Relaxed structures from a DFT study of CHCCHCO adsorbed on Rh(100)

They can include metastable forms and reference structures, such as a clean host or a free molecule. Learned potentials proposed many of the starting structures, and made any amorphous part.

A slab (C4H2ORh80), relaxed in rev-vdW-DF2 with the first 48 atoms held:
87
Lattice="10.7803 0 0 0 10.7803 0 0 0 22.5" pbc="T T F"
Rh 0 0 6
Rh 2.695 0 6
Rh 5.39 0 6
Rh 8.085 0 6
Rh 0 2.695 6
Rh 2.695 2.695 6
Rh 5.39 2.695 6
Rh 8.085 2.695 6
Rh 0 5.39 6
Rh 2.695 5.39 6
Rh 5.39 5.39 6
Rh 8.085 5.39 6
Rh 0 8.085 6
Rh 2.695 8.085 6
Rh 5.39 8.085 6
Rh 8.085 8.085 6
Rh 1.347 1.347 7.906
Rh 4.043 1.347 7.906
Rh 6.738 1.347 7.906
Rh 9.433 1.347 7.906
Rh 1.347 4.043 7.906
Rh 4.043 4.043 7.906
Rh 6.738 4.043 7.906
Rh 9.433 4.043 7.906
Rh 1.347 6.738 7.906
Rh 4.043 6.738 7.906
Rh 6.738 6.738 7.906
Rh 9.433 6.738 7.906
Rh 1.347 9.433 7.906
Rh 4.043 9.433 7.906
Rh 6.738 9.433 7.906
Rh 9.433 9.433 7.906
Rh 0 0 9.811
Rh 2.695 0 9.811
Rh 5.39 0 9.811
Rh 8.085 0 9.811
Rh 0 2.695 9.811
Rh 2.695 2.695 9.811
Rh 5.39 2.695 9.811
Rh 8.085 2.695 9.811
Rh 0 5.39 9.811
Rh 2.695 5.39 9.811
Rh 5.39 5.39 9.811
Rh 8.085 5.39 9.811
Rh 0 8.085 9.811
Rh 2.695 8.085 9.811
Rh 5.39 8.085 9.811
Rh 8.085 8.085 9.811
Rh 4.045 1.347 11.729
Rh 1.353 1.353 11.717
Rh 6.734 1.353 11.724
Rh 9.423 1.351 11.719
Rh 1.348 4.039 11.729
Rh 4.043 4.048 11.729
Rh 6.744 4.043 11.736
Rh 9.427 4.04 11.736
Rh 1.354 6.737 11.725
Rh 4.043 6.738 11.738
Rh 6.732 6.74 11.733
Rh 9.423 6.733 11.729
Rh 1.36 9.44 11.737
Rh 4.045 9.432 11.748
Rh 6.742 9.432 11.75
Rh 9.435 9.43 11.731
Rh 0.003 2.683 13.546
Rh -0.001 5.348 13.542
Rh 0.01 0.045 13.597
Rh 2.696 0.035 13.561
Rh 5.391 0.013 13.556
Rh 2.699 2.697 13.55
Rh 5.39 2.696 13.552
Rh 8.081 2.682 13.554
Rh 2.698 5.39 13.556
Rh 5.389 5.398 13.554
Rh 8.076 5.403 13.556
Rh 0.003 7.941 13.618
Rh 5.387 8.079 13.562
Rh 8.1 10.768 13.643
Rh 2.647 8.132 13.661
Rh 8.099 8.119 13.657
C 8.886 9.484 15.05
C 10.319 9.453 14.977
C 1.96 8.694 15.489
C 0.483 8.608 15.63
H 8.367 9.494 16.024
O 2.784 8.716 16.376
H 0.161 7.955 16.454

A slab (C4H2ORh80), relaxed in rev-vdW-DF2 with the first 48 atoms held:
87
Lattice="10.7803 0 0 0 10.7803 0 0 0 22.5" pbc="T T F"
Rh 0 0 6
Rh 2.695 0 6
Rh 5.39 0 6
Rh 8.085 0 6
Rh 0 2.695 6
Rh 2.695 2.695 6
Rh 5.39 2.695 6
Rh 8.085 2.695 6
Rh 0 5.39 6
Rh 2.695 5.39 6
Rh 5.39 5.39 6
Rh 8.085 5.39 6
Rh 0 8.085 6
Rh 2.695 8.085 6
Rh 5.39 8.085 6
Rh 8.085 8.085 6
Rh 1.347 1.347 7.906
Rh 4.043 1.347 7.906
Rh 6.738 1.347 7.906
Rh 9.433 1.347 7.906
Rh 1.347 4.043 7.906
Rh 4.043 4.043 7.906
Rh 6.738 4.043 7.906
Rh 9.433 4.043 7.906
Rh 1.347 6.738 7.906
Rh 4.043 6.738 7.906
Rh 6.738 6.738 7.906
Rh 9.433 6.738 7.906
Rh 1.347 9.433 7.906
Rh 4.043 9.433 7.906
Rh 6.738 9.433 7.906
Rh 9.433 9.433 7.906
Rh 0 0 9.811
Rh 2.695 0 9.811
Rh 5.39 0 9.811
Rh 8.085 0 9.811
Rh 0 2.695 9.811
Rh 2.695 2.695 9.811
Rh 5.39 2.695 9.811
Rh 8.085 2.695 9.811
Rh 0 5.39 9.811
Rh 2.695 5.39 9.811
Rh 5.39 5.39 9.811
Rh 8.085 5.39 9.811
Rh 0 8.085 9.811
Rh 2.695 8.085 9.811
Rh 5.39 8.085 9.811
Rh 8.085 8.085 9.811
Rh 1.345 1.346 11.748
Rh 9.436 1.345 11.723
Rh 6.73 1.354 11.731
Rh 1.356 4.047 11.725
Rh 4.045 4.033 11.741
Rh 6.709 4.035 11.738
Rh 9.445 4.056 11.708
Rh 1.34 6.739 11.733
Rh 4.043 6.739 11.729
Rh 6.733 6.732 11.73
Rh 9.437 6.743 11.734
Rh 1.346 9.432 11.728
Rh 4.037 9.43 11.726
Rh 6.735 9.428 11.716
Rh 9.437 9.434 11.732
Rh 4.042 1.346 11.753
Rh 8.086 5.394 13.543
Rh 8.082 8.058 13.543
Rh 5.404 0.016 13.632
Rh 2.681 2.709 13.554
Rh 10.771 2.672 13.646
Rh 8.12 2.774 13.56
Rh 0.003 5.377 13.553
Rh 2.692 5.394 13.552
Rh 5.386 5.406 13.554
Rh 0.007 8.098 13.556
Rh 2.694 8.094 13.552
Rh 5.384 8.101 13.552
Rh 8.075 10.664 13.622
Rh 2.695 10.769 13.555
Rh 10.765 0.025 13.658
Rh 5.409 2.752 13.704
C 8.551 1.414 14.956
C 6.051 1.229 15.142
C 9.976 1.369 15.059
C 7.419 0.756 15.52
O 5.28 1.957 15.814
H 10.483 1.367 16.038
H 7.482 0.101 16.398

A slab (C4H2ORh80), relaxed in rev-vdW-DF2 with the first 48 atoms held:
87
Lattice="10.7803 0 0 0 10.7803 0 0 0 22.5" pbc="T T F"
Rh 0 0 6
Rh 2.695 0 6
Rh 5.39 0 6
Rh 8.085 0 6
Rh 0 2.695 6
Rh 2.695 2.695 6
Rh 5.39 2.695 6
Rh 8.085 2.695 6
Rh 0 5.39 6
Rh 2.695 5.39 6
Rh 5.39 5.39 6
Rh 8.085 5.39 6
Rh 0 8.085 6
Rh 2.695 8.085 6
Rh 5.39 8.085 6
Rh 8.085 8.085 6
Rh 1.347 1.347 7.906
Rh 4.043 1.347 7.906
Rh 6.738 1.347 7.906
Rh 9.433 1.347 7.906
Rh 1.347 4.043 7.906
Rh 4.043 4.043 7.906
Rh 6.738 4.043 7.906
Rh 9.433 4.043 7.906
Rh 1.347 6.738 7.906
Rh 4.043 6.738 7.906
Rh 6.738 6.738 7.906
Rh 9.433 6.738 7.906
Rh 1.347 9.433 7.906
Rh 4.043 9.433 7.906
Rh 6.738 9.433 7.906
Rh 9.433 9.433 7.906
Rh 0 0 9.811
Rh 2.695 0 9.811
Rh 5.39 0 9.811
Rh 8.085 0 9.811
Rh 0 2.695 9.811
Rh 2.695 2.695 9.811
Rh 5.39 2.695 9.811
Rh 8.085 2.695 9.811
Rh 0 5.39 9.811
Rh 2.695 5.39 9.811
Rh 5.39 5.39 9.811
Rh 8.085 5.39 9.811
Rh 0 8.085 9.811
Rh 2.695 8.085 9.811
Rh 5.39 8.085 9.811
Rh 8.085 8.085 9.811
Rh 1.357 1.344 11.737
Rh 6.738 1.342 11.722
Rh 9.45 1.326 11.704
Rh 4.051 1.352 11.742
Rh 1.338 4.046 11.732
Rh 4.037 4.05 11.716
Rh 6.738 4.05 11.73
Rh 9.428 4.064 11.729
Rh 1.341 6.737 11.73
Rh 4.037 6.745 11.724
Rh 9.431 6.742 11.735
Rh 1.348 9.441 11.736
Rh 4.041 9.437 11.728
Rh 6.737 9.433 11.748
Rh 9.435 9.421 11.729
Rh 6.74 6.734 11.752
Rh 8.181 2.649 13.546
Rh 0.009 2.695 13.542
Rh 2.676 2.702 13.546
Rh 2.685 5.398 13.549
Rh 5.296 2.732 13.634
Rh 5.364 5.404 13.583
Rh 10.763 5.395 13.559
Rh 2.699 8.087 13.552
Rh 5.38 8.095 13.553
Rh 8.096 8.079 13.562
Rh 10.775 8.083 13.554
Rh 2.71 10.774 13.557
Rh 8.064 10.778 13.646
Rh 10.768 10.775 13.554
Rh 5.418 0.022 13.658
Rh 8.033 5.304 13.685
C 6.826 2.233 14.944
C 6.761 0.812 15.053
C 6.822 4.738 15.288
C 6.224 3.388 15.528
H 6.748 0.31 16.035
O 6.932 5.61 16.144
H 5.572 3.325 16.409

A slab (C4H2ORh80), relaxed in rev-vdW-DF2 with the first 48 atoms held:
87
Lattice="10.7803 0 0 0 10.7803 0 0 0 22.5" pbc="T T F"
Rh 0 0 6
Rh 2.695 0 6
Rh 5.39 0 6
Rh 8.085 0 6
Rh 0 2.695 6
Rh 2.695 2.695 6
Rh 5.39 2.695 6
Rh 8.085 2.695 6
Rh 0 5.39 6
Rh 2.695 5.39 6
Rh 5.39 5.39 6
Rh 8.085 5.39 6
Rh 0 8.085 6
Rh 2.695 8.085 6
Rh 5.39 8.085 6
Rh 8.085 8.085 6
Rh 1.347 1.347 7.906
Rh 4.043 1.347 7.906
Rh 6.738 1.347 7.906
Rh 9.433 1.347 7.906
Rh 1.347 4.043 7.906
Rh 4.043 4.043 7.906
Rh 6.738 4.043 7.906
Rh 9.433 4.043 7.906
Rh 1.347 6.738 7.906
Rh 4.043 6.738 7.906
Rh 6.738 6.738 7.906
Rh 9.433 6.738 7.906
Rh 1.347 9.433 7.906
Rh 4.043 9.433 7.906
Rh 6.738 9.433 7.906
Rh 9.433 9.433 7.906
Rh 0 0 9.811
Rh 2.695 0 9.811
Rh 5.39 0 9.811
Rh 8.085 0 9.811
Rh 0 2.695 9.811
Rh 2.695 2.695 9.811
Rh 5.39 2.695 9.811
Rh 8.085 2.695 9.811
Rh 0 5.39 9.811
Rh 2.695 5.39 9.811
Rh 5.39 5.39 9.811
Rh 8.085 5.39 9.811
Rh 0 8.085 9.811
Rh 2.695 8.085 9.811
Rh 5.39 8.085 9.811
Rh 8.085 8.085 9.811
Rh 4.043 1.34 11.721
Rh 6.759 1.322 11.699
Rh 9.445 1.344 11.736
Rh 1.36 1.362 11.746
Rh 4.042 4.048 11.733
Rh 9.43 4.045 11.731
Rh 1.361 4.066 11.746
Rh 6.737 4.056 11.725
Rh 1.345 6.74 11.72
Rh 6.727 6.729 11.741
Rh 9.419 6.738 11.725
Rh 1.344 9.44 11.723
Rh 4.044 9.432 11.741
Rh 6.744 9.416 11.722
Rh 9.432 9.44 11.731
Rh 4.044 6.735 11.755
Rh 5.492 2.63 13.537
Rh 8.099 2.692 13.54
Rh 10.762 2.701 13.549
Rh 10.738 5.404 13.548
Rh 2.678 8.12 13.541
Rh 10.774 8.093 13.547
Rh 8.054 5.39 13.562
Rh 5.402 8.069 13.559
Rh 8.078 8.081 13.552
Rh 0.016 10.775 13.555
Rh 5.382 10.758 13.636
Rh 8.076 10.77 13.552
Rh 2.729 0.022 13.654
Rh 2.615 2.726 13.658
Rh 5.348 5.285 13.695
Rh 2.591 5.466 13.66
C 4.177 2.16 14.951
C 4.09 0.745 15.062
C 3.969 4.669 15.129
C 3.585 3.304 15.554
O 3.432 5.677 15.698
H 4.059 0.235 16.04
H 2.945 3.243 16.444

A slab (C4H2ORh80), relaxed in rev-vdW-DF2 with the first 48 atoms held:
87
Lattice="10.7803 0 0 0 10.7803 0 0 0 22.5" pbc="T T F"
Rh 0 0 6
Rh 2.695 0 6
Rh 5.39 0 6
Rh 8.085 0 6
Rh 0 2.695 6
Rh 2.695 2.695 6
Rh 5.39 2.695 6
Rh 8.085 2.695 6
Rh 0 5.39 6
Rh 2.695 5.39 6
Rh 5.39 5.39 6
Rh 8.085 5.39 6
Rh 0 8.085 6
Rh 2.695 8.085 6
Rh 5.39 8.085 6
Rh 8.085 8.085 6
Rh 1.347 1.347 7.906
Rh 4.043 1.347 7.906
Rh 6.738 1.347 7.906
Rh 9.433 1.347 7.906
Rh 1.347 4.043 7.906
Rh 4.043 4.043 7.906
Rh 6.738 4.043 7.906
Rh 9.433 4.043 7.906
Rh 1.347 6.738 7.906
Rh 4.043 6.738 7.906
Rh 6.738 6.738 7.906
Rh 9.433 6.738 7.906
Rh 1.347 9.433 7.906
Rh 4.043 9.433 7.906
Rh 6.738 9.433 7.906
Rh 9.433 9.433 7.906
Rh 0 0 9.811
Rh 2.695 0 9.811
Rh 5.39 0 9.811
Rh 8.085 0 9.811
Rh 0 2.695 9.811
Rh 2.695 2.695 9.811
Rh 5.39 2.695 9.811
Rh 8.085 2.695 9.811
Rh 0 5.39 9.811
Rh 2.695 5.39 9.811
Rh 5.39 5.39 9.811
Rh 8.085 5.39 9.811
Rh 0 8.085 9.811
Rh 2.695 8.085 9.811
Rh 5.39 8.085 9.811
Rh 8.085 8.085 9.811
Rh 1.354 1.352 11.732
Rh 4.05 1.362 11.716
Rh 6.733 1.357 11.734
Rh 9.431 1.352 11.725
Rh 1.344 4.042 11.739
Rh 4.024 4.025 11.749
Rh 6.728 4.038 11.734
Rh 9.431 4.038 11.727
Rh 1.347 6.729 11.738
Rh 6.735 6.735 11.724
Rh 1.347 9.415 11.72
Rh 4.064 9.421 11.696
Rh 6.747 9.434 11.722
Rh 9.438 9.452 11.735
Rh 4.02 6.739 11.756
Rh 9.45 6.764 11.752
Rh 10.764 5.411 13.544
Rh 5.405 8.084 13.549
Rh 2.781 10.698 13.543
Rh 5.4 10.774 13.541
Rh 8.065 0.005 13.55
Rh 10.701 0.016 13.638
Rh 5.361 2.687 13.562
Rh 8.076 2.702 13.552
Rh 2.703 5.372 13.558
Rh 5.391 5.385 13.555
Rh 8.079 5.394 13.551
Rh 2.736 8.048 13.616
Rh 8.073 8.089 13.553
Rh 10.75 8.083 13.619
Rh 10.731 2.763 13.681
Rh 2.662 2.637 13.771
C 1.493 10.104 14.917
C 1.31 1.748 15.101
O 1.389 8.823 15.213
C 1.255 3.097 15.252
C 0.898 0.456 15.579
H 1.251 3.818 16.067
H 0.275 0.364 16.477
